Calculated properties

TaScH2 (Pmmm), (001) in-plane biaxial strain of +1.5%, no out-of-plane cell relaxation by DFT (PBEsol) => DOS near E_F (about ±0.2 eV) 0.398 states/eV per atom, mean magnitude of the group velocity on the Fermi surface 3.430 10⁵ m/s, E_strain 4.370 meV/atom, mean in-plane stress (negative in compression) 4.242 GPa
BiSb3Te6, sheet, +1% biaxial strain in its plane by PET-OMat-S (machine-learned potential) => E_strain 1.341 meV/atom, average in-plane stress (tensile positive) 0.635 N/m
SiGe (C2/m), -0.75% biaxial strain in the (100) plane by DFT (PBE) => volume per atom 21.8 A^3/atom
Al2InScN4 (P3m1) by r2SCAN meta-GGA => total (electronic + ionic) dielectric constant 10.6
Cu2CaSr2Bi2O8 (Bi2212) (I4/mmm) by DFT-LDA => E_form -2.11 eV per atom
ZnNi4Co2Fe (Pmm2) by DFT (PBEsol) => E_form -0.05 eV per atom
GaAlAs2 (P3m1) by HSE06@PBE => computed E_gap 1.42 eV
SnSi4Ge5 (R3m), -1.5% isotropic strain within the (0001) plane by MACE-MPA-0 (machine-learned potential) => E_strain 4.540 meV/atom, mean in-plane stress (negative in compression) -2.143 GPa
GeWO5 (I4mm), external pressure of 2 GPa by MACE-MPA-0 (machine-learned potential) => volume per atom 16.4 A^3/atom
GeSi5 (P3m1) by DFT (PBE) => C33 181.5 GPa, C44 55.56 GPa, ν_H 0.207, empirically estimated Vickers hardness 9.252 GPa, v_L (polycrystal) 7.672 km/s, polycrystalline shear wave velocity 4.663 km/s
BiSbSe3 (Cc), +2% isotropic strain within the (100) plane by DFT (PBE) => average electron effective mass 0.25 m₀
CuAl3 (P4/mmm) by EAM (force field) => Debye temperature Θ_D from the average sound velocity 401.5 K
WTe2, sheet by rev-vdW-DF2 => ionisation energy 4.92 eV
W2NbCN2 (P-6m2), -1.6% isotropic strain within the (0001) plane by PBE+SOC => DOS near E_F (about ±0.2 eV) 0.275 states/eV per atom
Ga4ZnCdO8 (F-43m) by GFN1-xTB (tight binding) => bulk modulus B 87 GPa
Ag3CsO2 (P-3m1) by DFT (PBE) => average electron effective mass 1.32 m₀
Rb3TaNb2O9 (Cm) by PBE0@PBE => computed E_gap 4.76 eV
SnGe3Si2N8 (Pm) by MACE-MPA-0 (machine-learned potential) => frequency of the lowest Γ-point optical mode (negative values denote imaginary frequencies) 89.87 cm^-1
LiTaO3 (R-3c), at 8 GPa by DFT (PBEsol) => average electron effective mass 0.65 m₀
indium monotelluride, 2D sheet by DFT (PBE) => frequency of the lowest Γ-point optical mode (negative values denote imaginary frequencies) 31.09 cm^-1
tin monosulfide, 2D sheet, in-plane strain: +0.75%, biaxial by HSE03 => ionisation energy 4.74 eV
CeAgCuGe2 (I-4m2), +1% biaxial strain in the (001) plane by r2SCAN meta-GGA => computed E_gap 0.00 eV
AlIn5N3As3 (Cm), uniaxial strain ε = +0.75% along [010] by DFT (PBE) => DOS near E_F (about ±0.4 eV) 0.064 states/eV per atom, E_strain 0.263 meV/atom, uniaxial normal stress (compression negative) 0.652 GPa
W2Hf2C3 (R-3m), uniaxial strain ε = +1.5% along [0001] by PBE+rVV10L => DOS near E_F (about ±0.2 eV) 0.489 states/eV per atom